Computed values

| crystal | space group | system | theory | result |
|---|---|---|---|---|
| monoclinic Sn7Ge2Si7 | P2, monoclinic | neutral Sn-on-Ge antisite defect (Sn_Ge), calculated in a cell of 32 atoms | HSE06 | average DOS within approximately ±0.4 eV of the Fermi level 0.012 states/eV per atom |
| (100) tetragonal ScPdAuAg surface | I-4m2, tetragonal | d_slab = 4.0 Å | PET-MAD-S 1.6 (machine-learned potential) | specific surface energy 1.34 J m-2 |